First-principles data

bare Ir(111), Si atom (in C4H10NSi; bonded to N, and to 3 Ir of the surface) of reacted SiH3(NEt2) (split into C4H10NSi (on Ir) and 3 × H (on Ir)), coverage 0.98 per nm² by RPBE ΔSCF on r2SCAN+rVV10 geometries (remark: its lab check passed, but had no case like this; other products may be lower) → binding energy Eb of the silicon 2p3/2 level with respect to the Fermi energy after calibration to one experimental line 99.77 eV
the reaction Ru(dmpd)2(g) + 4 chd(g) → Ru(s) + 4 cyclo[CH2CH2CH2CH2CHCH](g) + 7/3 C6H6(g), chd: 1,3-cyclohexadiene, dmpd: 2,4-dimethylpentadienyl by rev-vdW-DF2 (remark: this method missed its lab check, putting depositions too far uphill) → reaction energy (electronic) -4.48 eV, Gibbs reaction energy at 200 °C, all gases at 1 bar each -5.02 eV, Gibbs reaction energy at 300 °C, all gases at 1 bar each -5.15 eV, Gibbs reaction energy at 400 °C, all gases at 1 bar each -5.27 eV
gas-phase reaction GaBr3(NH3) → GaBr3 + NH3 by PBE0-D3(BJ) → d_reactant(Ga-N), leaving ligand 2.066 Å, total Wiberg-Mayer bond order to the leaving ligand 0.44, inverse compliance constant of the breaking bond 119 N/m, sum of Bader atomic charges over the leaving ligand in the reactant 0.16 e, electronic dissociation energy to unrelaxed fragments 153 kJ/mol
the aqueous cleavage of the Si-O bond of Si(CH3)3-OSiH3 (a cluster model of a low-k organosilicate) by HF2⁻ with NH4⁺, 3 further explicit waters, etchant at 1 mol/L, its parts already together, direct path with no adduct by B3LYP-D4/C-PCM (remark: this method missed its lab check) → increase in Gibbs energy at 25 °C across the pair of points setting the barrier in ωB97M-V 93.9 kJ/mol
a-InGaZnO4 (cooling rate 3 K/ps), In atom (with a share of the trapped electrons; neighbours O at 2.27, 2.30, 2.35, 2.44 and 2.51 Å; H at 2.03 Å; nearest metal Ga at 2.73 Å; 1.74 Å from the defect) at an O vacancy holding one H (charge -1; as H on metal; the missing O was bonded to 2 In and 1 Ga; nearest metals Ga at 1.7 Å, In at 1.8 Å, In at 2.2 Å, Ga at 3.3 Å and Zn at 3.5 Å) by HSE06 on r2SCAN geometries (remark: such values missed their lab check, which had only other elements; a learned potential made the glass; it may ionize in a larger cell; metals trap two of the electrons, and in HSE06 such forms are almost never as stable as charge +1) → nuclear quadrupole interaction constant C_Q(¹¹⁵In) -259 MHz, asymmetry parameter η of the electric field gradient tensor 0.82
the gas-phase dissociative ionization e⁻ + WF5 → WF4⁺ + F + 2 e⁻ by CCSD(T)//ωB97X-D3(BJ) (remark: not checked against measurements) → 0 K thermochemical threshold energy 13.64 eV
θ-Al2O3, oxygen–aluminum divacancy, charge 0, spin 1/2, on the Al site with 4 O at a mean 1.77 Å and the O site with 3 Al at a mean 1.83 Å, about Cs symmetry, nucleus: Al with 4 O at 1.75 to 1.80 Å, 4.32 Å from the atom with the most spin, mean of 2 alike by HSE (remark: the isotropic part lacks core polarization) → ²⁷Al Fermi contact coupling A_iso 0.60 MHz, axial part b of the aluminum-27 hyperfine interaction (A∥ = A_iso + 2b) 0.33 MHz
Si-Si bond cleavage in Si(SiH3)(OH)2-SiH3 (a cluster model of silicon) by HF in aqueous solution, plus 3 explicit H2O, etchant conc. 1 M, proceeding associatively by ωB97M-V/C-PCM//B3LYP-D4 (remark: this method missed its lab check) → Gibbs energy of activation at 25 °C taken as the largest increase from the reactants or any preceding minimum 81.0 kJ/mol, common logarithm of the transition-state theory (TST) rate per bond per second in 1 molar etchant at 25 °C -1.4
H atom transfer from adsorbed COOH to the Si-terminated CoSi2(111) surface, leaving CO2* by harmonic transition-state theory on r2SCAN+rVV10//rev-vdW-DF2 (remark: the same calculation in rev-vdW-DF2 missed its lab check on barriers) → log10 kf(200 °C) in s⁻¹ 2.8, log10 kf(300 °C) in s⁻¹ 4.6, log10 kf(400 °C) in s⁻¹ 5.9, 300 °C reverse rate constant per site at unit coverages, log10(k/s⁻¹) 0.3
(101) face of alpha-cristobalite SiO2 carrying 4.9 hydroxyls per square nanometre as single silanols, O atom (in C6H20HfN3O3Zr; bonded to H, Zr and Hf) of the adsorbed product of the step Zr-O-H* + Hf(NMe2)4 → Zr-O-Hf(NMe2)3* + HNMe2 (earlier: ZrCl4 binds at O-H and loses Cl as HCl, then H2O replaces the grafted group's Cl with OH, releasing HCl (three times)), surface coverage 0.61 nm⁻² by HSE06 ΔSCF on r2SCAN+rVV10 geometries (remark: its lab check passed, but had no case like this; the product may have lower forms) → O 1s binding energy (referenced to the vacuum level of the adsorbate-free surface, calibrated to one measured line) 537.69 eV, binding energy offset of the oxygen 1s photoemission peak from the substrate's own peak -0.26 eV
aqueous half-reaction [RuO2(OH)(H2O)2]⁺ + H2O + 2 H⁺ + 2 e⁻ ⇌ [Ru(OH)3(H2O)3]⁺ by r2SCAN-D4/SMD//B3LYP-D4 with no outer waters (remark: the same calculation in ωB97M-V/SMD missed its lab check; the method's mean absolute error on like measurements is 0.26 V; a closed shell was kept, though an open one is lower) → standard reduction potential on the SHE scale 0.91 V
Zn(C2H5)Cl* → Zn(C2H5)* + Cl* on Mo(110) by rev-vdW-DF2 (remark: this method missed its lab check; no saddle, as the path falls straight to the products; a reactant or product has no intact minimum) → Ea,app along the proposed path (gas-phase reactant as reference) -1.64 eV
unpassivated Co(0001) surface, reaction Ru(dmbd)(CO)3 → Ru(dmbd)(CO)2* + CO* (dissociative adsorption; dmbd = 2,3-dimethylbutadiene), 0.84 nm² surface cell by transition-state theory on rev-vdW-DF2//r2SCAN+rVV10 (remark: r2SCAN+rVV10 missed its lab check on barriers) → log10 k_ads→TS (k in s⁻¹) at 100 °C 11.7, log10 k_ads→TS (k in s⁻¹) at 200 °C 12.0
arsenic-substituted Al0.75Sc0.25N in the wurtzite structure at an anion-site concentration of 2.08%, fully relaxed, single Al36Sc12N47As SQS by LDA (remark: the same calculation in HSE06 missed its lab check) → calculated energy gap (counting any defect levels) 2.59 eV
the transition state in the aqueous cleavage of the Si-H bond of SiH(SiH3)2-H (a cluster model of silicon) by water, 2 further explicit waters, in pure water, direct path with no adduct; at this point: Si-O forms, Si-H breaks and 3 H transfers by B3LYP-D4/C-PCM → Si–H distance to the leaving group 1.699 Å, imaginary frequency magnitude 329 cm-1, d(Si–O) of the forming bond 1.735 Å, ∠(forming bond, bond to LG) 83 deg
isolated slab with 5 metal-atom layers built from bulk ferroelectric Pca21 ZrO2 in the (111) orientation, c as the polar axis, uptake of 3 HCl per surface in a 46 Å² cell by r2SCAN+rVV10 (remark: not checked against measurements; includes the effect of the field from its faces' net charge; it may have no barrier to the lower form; only metastable) → surface excess energy per unit area relative to the parent crystal and gaseous HCl at 0 K, averaged over both sides -0.017 J/m^2, E − E_ref (ref.: bulk monoclinic P21/c with isolated HCl at 0 K) 30.0 meV per cation, reaction energy per HCl taken up by the bare film (negative if exothermic) -1.528 eV, energy relative to the most stable structure found for this film 5 meV per cation
pristine NiAl (110) facet, surface Al atom (bonded to 6 Ni and 2 Al, and to F of the adsorbate; 0.1 Å above the adsorbate-free surface's top heavy atom) beside reacted hexafluorobutadiene (split into 2 × F (on Al) and C4F4 (on Al and Ni)), surface coverage 1.08 nm⁻² by RPBE ΔSCF on r2SCAN+rVV10 geometries (remark: its lab check passed, but had no case like this; other products may be lower) → binding energy offset of the aluminum 2p3/2 photoemission peak from the substrate's own peak 0.40 eV
cubic diamond (C), diffusion of interstitial N, path: the lowest for long-range travel, charge 0 by r²SCAN (remark: this method missed its lab check) → lowest principal value of the migration dipole tensor, P_saddle − ⟨P_ground⟩ with the ground state averaged over its orientations (positive when it dilates the lattice) -17.8 eV, ΔP2 (ΔP1 ≤ ΔP2 ≤ ΔP3), principal values of the saddle-point elastic dipole minus the orientation-averaged ground-state dipole, positive = expansive -11.0 eV, largest eigenvalue of ΔPij = Pij(saddle) − ⟨Pij(ground state)⟩ averaged over orientations (positive for lattice expansion) 29.5 eV
ferroelectric orthorhombic HfO2, oxygen divacancy, most stable configuration of each charge state by HSE (remark: the pair may not be bound; a doubtful electronic state; a charge isn't stable at this strain; not checked against measurements) → strain-induced shift in formation energy under -2% in-plane biaxial strain on (001), q = +2, EF = E_VBM -15 meV
Ge_Sn in free-standing monolayer 1T-SnSe2 by rev-vdW-DF2 (remark: not checked against measurements) → formation energy when neutral (from diamond-structure Ge and α-Sn) 0.77 eV
β-Si3N4(0001) slab whose surface carries 6.0 F atoms and 6.0 NH species per nm², reaction Si* + F* + SiH4(g) → SiH* + SiH3F(g) at a top Si atom (originally bonded to 3 N and 1 F), 1.50 nm² surface cell by rev-vdW-DF2//r2SCAN+rVV10 (remark: not checked against measurements) → ΔE_uptake of the ligand 0.34 eV
F-adsorbed TiN(100) (θ = 1.4 F/nm², initially adsorbate-free surface), 0.71 nm² surface cell by RPBE//r2SCAN+rVV10 → Φ 3.51 eV, ΔΦ relative to the unmodified surface 0.87 eV
Si(111), with one H on each top Si atom, etch step (*Si)3SiH + I(g) → (*Si)3Si• + HI(g) (I• taking H), 1.15 nm² cell by RPBE//r2SCAN+rVV10 (remark: r2SCAN+rVV10 missed its lab check on barriers; semilocal DFT tends to lower or remove radicals' barriers; the product is barely a minimum; the saddle may be that of another motion) → reverse barrier from the adsorbed products 0.00 eV
gallium arsenide GaAs, Re substituting for Ga, total magnetic moment 1 μB for q = +1 and 0 μB for q = 0 by DD-r2SCAN → mass-weighted lattice relaxation ΔQ between the +1 and 0 charge states 1.01 amu^½ Å, largest single-atom relaxation between charge states +1 and 0 0.04 Å
gas-phase reaction Al(CH3CH(CH2)CH3)2Cp → Al(CH3CH(CH2)CH3)(CH3CHCH2)Cp + CH3 by ωB97M-V//PBE0-D3(BJ) (remark: not checked against measurements) → ΔHr(T = 298 K) 337.0 kJ/mol
Ta(CH3)3 adsorbed on N-terminated ε-TaN(10-11) by rev-vdW-DF2 → net charge of the adsorbed species by Bader analysis -0.17 e, work function change upon adsorption at one adsorbate per 1.12 nm² -0.34 eV, highest unscaled harmonic adsorbate frequency ω_max 2985 cm-1
interstitial H in amorphous In-Ga-Zn oxide (In:Ga:Zn = 3:2:1), 174-atom sample no. 5, Fermi level at the conduction band minimum, against ½H2 by HSE06 (relaxed in HSE06) (remark: a learned potential made the glass; not checked against measurements; includes a lasting rearrangement of the glass) → E_form at the most stable site (OH beside 2 trapped e⁻, q = -1) 0.11 eV
rock-salt LaSb in Fm-3m, No. 225 by PBEsol + Boltzmann transport with electron-phonon scattering (remark: the same calculation in r2SCAN missed its lab check; without dispersion, so weakly bound layers or chains may lie too far apart) → electron-phonon resistivity ρe-ph at T = 295 K 41.5 micro-ohm cm, phonon-limited electron mean free path at 295 K, calculated as ρλ divided by the phonon-limited resistivity 22.9 nm
TiSi2 in Fddd, H migration by the interstitial mechanism, with a the shortest axis and c the longest, at the highest saddle for diffusion within the (001) plane, H next to 2 Si and 1 Ti by r²SCAN (remark: rough, from a coarse k-mesh) → relaxation volume 2.8 Å³
aqueous cleavage of the Si-O bond of Si(CH2Cl)(OH)2-OSiH3 (a cluster model of a low-k film or a silane's monolayer) by HF with H3O⁺, associative reaction path, 1 M etchant as a preformed complex, 3 added explicit waters by ωB97M-V/SMD//B3LYP-D4 (remark: this method missed its lab check) → electronic energy of the reactant complex relative to the isolated reactants -42.1 kJ/mol, electronic energy of the first transition state (Si–F bond formation with 3 hydrogen transfers) with respect to the isolated reactants -7.5 kJ/mol, electronic energy change from the separated reactants to the first intermediate (adduct) -55.3 kJ/mol, TS2 electronic energy (H transfer, vs. free reactants) -19.3 kJ/mol, ΔE_elec of INT2 (adduct) vs. separated reactants -24.1 kJ/mol, electronic energy of TS3 (H transfer) relative to the separated reactants -21.4 kJ/mol
CCO* → C2* + O* on Rh(111) by harmonic transition-state theory on r2SCAN+rVV10//rev-vdW-DF2 (remark: the same calculation in rev-vdW-DF2 missed its lab check on barriers; the slab's lower magnetic state isn't used) → log10 kf(200 °C) in s⁻¹ -15.4, log10 kf(300 °C) in s⁻¹ -10.6, log10 kf(400 °C) in s⁻¹ -7.3, 300 °C reverse rate constant per site at unit coverages, log10(k/s⁻¹) -3.7
*RuCl4 + *AlH3 → *AlH3Cl + *RuCl3 on Al-terminated RuAl(100) by harmonic transition-state theory on r2SCAN+rVV10//rev-vdW-DF2 (remark: the same calculation in rev-vdW-DF2 missed its lab check on barriers) → log10 of the forward reaction rate per site in s⁻¹ at unit coverages and 200 °C 5.8, log10 of the forward reaction rate per site in s⁻¹ at unit coverages and 300 °C 7.0, log10 of the forward reaction rate per site in s⁻¹ at unit coverages and 400 °C 7.9